the RPA on the bulk modulus (on r²SCAN's orbitals) gives thiogallate-type Al₂CdSe₄ a bulk modulus in the random-phase approximation of 40 GPa. In the lab, Al2CdSe4 (I-4) shows a bulk modulus of 52.1 GPa (tetragonal, chalcopyrite type, Birch-Murnaghan fit).